With one-shot HSE06 on r2SCAN+rVV10 orbitals and geometries, we obtain for a free-standing wurtzite (P6_3mc) GaN(11-20) slab with 16 cation layers (without adsorbed species) (remark: not checked against measurements) a surface energy γ (mean of both faces) of 1.87 J m⁻² and an energy above the bulk wurtzite phase (P63mc) of 209.1 meV per cation. With RPBE ΔSCF on r2SCAN+rVV10 geometries, we obtain for a surface Ti atom (bonded to 8 Si, and to F of the adsorbate; 0.1 Å above the adsorbate-free surface's top heavy atom) beside intact adsorbed SiF4 on clean C54 TiSi2(001) surface (surface concentration Γ = 0.64 nm⁻²) (remark: its lab check passed, but had no case like this; the thin slab distorts; the surface is metastable, as it has a lower form; its calibration, in a metal, may not carry over; a bond of the surface opens) a Ti 2p3/2 core-electron binding energy (CEBE) from E_F on a scale anchored to one measured line of 454.18 eV. Calculations on LaAlO3 with the perovskite structure (I4/mcm film in (001) orientation, strained -3% along both in-plane directions) with r2SCAN+rVV10 (remark: not checked against measurements) yield an average length of the bonds to lanthanum of 2.612 Å, a minimum bond length around La of 2.531 Å, an effective coordination number (ECN) of lanthanum of 11.2, a maximum displacement of lanthanum atoms from their ideal sites of 0.00 Å, an average length of the bonds to aluminum of 1.871 Å and a minimum bond length around Al of 1.846 Å. Calculations on the gas-phase ion-pair formation e⁻ + n-C4F9 → n-C3F7⁺ + CF2⁻ + e⁻ (parent molecule: nonafluorobutyl radical) with B2GP-PLYP-D3(BJ)//ωB97X-D3(BJ) (remark: not checked against measurements) yield a reaction threshold energy from thermochemistry at 0 K of 11.16 eV. Calculations on the reaction MoCl5 → MoCl5* (between the inhibitors) at a full inhibitor layer of butanethiol (bound by BuSH → C4H9S* + ½ H2; 5.9 per nm²), less one molecule per cell, on bare Mo(110) slab (1.54 nm² supercell) with optB88-vdW//r2SCAN+rVV10 (remark: not checked against measurements; the inhibitors move aside, over an unknown barrier; the top may be a constrained point on the way into the layer) yield an apparent barrier (transition state vs. separated reactants) of -1.34 eV. With PBE0-D3(BJ)//ωB97X-D3(BJ), we obtain for gaseous Rh(MeCp)(cod) (name: (1,5-cyclooctadiene)(methylcyclopentadienyl)rhodium) (remark: not checked against measurements; the ion is at best metastable) an adiabatic electron affinity E_ea of -0.33 eV and an anion VDE of 0.21 eV. With rev-vdW-DF2, we obtain for Ru(PF3) adsorbed on Ru(0001) (remark: this method missed its lab check; a bond is so stretched that an adsorbate may be little more than its pieces; a ligand is bound by another atom than usual) an E_f (vs. Ru(s), HF(g), PH3(g), H2(g)) of -1.83 eV. Calculations on the gas-phase ion-pair formation e⁻ + GaMe(OMe)2 → GaMe(OMe)⁺ + OCH3⁻ + e⁻ with CCSD(T)//ωB97X-D3(BJ) (remark: not checked against measurements) yield a reaction threshold energy from thermochemistry at 0 K of 9.05 eV. With rev-vdW-DF2 on r2SCAN+rVV10 geometries, we obtain for one Cu atom on a suspended 1H-MoS2 monolayer having a single upper-face S vacancy, with 2% biaxial tensile strain (remark: the same calculation in r2SCAN+rVV10 missed its lab check) a depth of the deepest binding site below the free-atom energy (positive if bound) of 3.05 eV, an energy at the top of the pass-through barrier, relative to the atom far from the sheet of 0.91 eV, an energy of the lowest-energy site referenced to the adatom on the pristine sheet of -1.62 eV and a saddle-point energy for permeation through the sheet, relative to an adatom on the pristine sheet of 2.33 eV. Calculations on an O atom (bonded to 3 In and 1 Zn; 2.74 Å from the defect) at interstitial H (charge +1; as a hydroxyl; nearest metals Zn at 2.2 Å, Zn at 2.4 Å, Zn at 2.5 Å, In at 2.6 Å and In at 2.7 Å) in amorphous In-Zn mixed oxide with a molar In-to-Zn ratio of 1:1 with r2SCAN (remark: such values missed their lab check; a learned potential made the glass; includes a lasting rearrangement of the glass) yield an oxygen-17 quadrupolar coupling C_Q of 2.08 MHz and an EFG asymmetry parameter η of 0.86. With HSE06, we obtain for the point defect As_i in CuAu-I ordered In0.5Ga0.5As (ordered alloy, lowest-energy configuration for each charge state) (remark: not checked against measurements) a relaxation volume in charge state +1 with the Fermi level at the valence band maximum of 31.4 Å^3, a relaxation volume in charge state +1 with the Fermi level at the conduction band minimum of 48.1 Å^3, a rate of change of the formation energy with equibiaxial tensile strain in (001), charge +1, Fermi level at the top of the valence band of -250 meV/%, a minimum strain derivative of the defect formation energy over orientations, uniaxial tension along [100] of the tetragonal cell, charge state +1, Fermi level at the VBM of -138 meV/% and a max ∂E_form/∂ε for uniaxial stress along tetragonal [100], tension positive, maximum taken over orientations, charge state q = +1, ε_F = VBM of -107 meV/%. Calculations on interstitial Rh in β-Si3N4 [P63/m] (charge -1, atom: N with 3 Si at 1.74 to 1.76 Å and 1 Rh at 2.35 Å, 2.4 Å from the defect) with HSE06 ΔSCF on r2SCAN geometries (remark: such values missed their lab check) yield a nitrogen 1s core-electron binding energy minus its value at the same site in the defect-free lattice of -0.28 eV and a N 1s core-level binding energy shift relative to the average over N sites in the perfect crystal of -0.18 eV. Calculations on a Ga atom (bonded to 5 O; 2.76 Å from the defect) at interstitial H (charge +1; as a hydroxyl; nearest metals Zn at 2.4 Å, Zn at 2.5 Å, Ga at 2.6 Å, Zn at 2.7 Å and In at 2.7 Å) in amorphous phase of In-Ga-Zn-O with 1:3:2 cation stoichiometry with HSE06 on r2SCAN geometries (remark: such values missed their lab check; a learned potential made the glass) yield a C_Q (e²qQ/h) of ⁷¹Ga of 17.2 MHz. With harmonic transition-state theory on optB88-vdW//rev-vdW-DF2, we obtain for *CH2C → *CHC + *H on NiSi2(111) (Si-terminated) (remark: the same calculation in rev-vdW-DF2 missed its lab check on barriers) a decadic logarithm of the forward rate coefficient in s⁻¹ at 200 °C of 0.3, a decadic logarithm of the forward rate coefficient in s⁻¹ at 300 °C of 2.8, a decadic logarithm of the forward rate coefficient in s⁻¹ at 400 °C of 4.5 and a log10 of the site-normalized backward rate constant in s⁻¹ at unit coverages, 300 °C of 7.1. Calculations on HfO2 (Pca2₁) ((111) growth plane, -3% biaxial strain) with r2SCAN+rVV10 (remark: not checked against measurements) yield a cell length a of 5.160 Å, a unit-cell parameter b of 4.965 Å and a lattice parameter c of 4.995 Å. With transition-state theory on r2SCAN+rVV10, we obtain for the reaction O-H* + HfI4 → O-HfI3* + HI on hydroxylated monoclinic ZrO2(-111) facet bearing 4.5 bridging OH groups per square nanometer (cell footprint 1.33 nm², gas pressure set to 10 Pa) (remark: this method missed its lab check on sticking probabilities; a lower path may exist; other bonds change too) a decadic logarithm of the reverse reaction rate constant, k in s⁻¹, at 250 °C of 11.6 and a log10 of the reactive sticking probability at 250 °C of 0.0.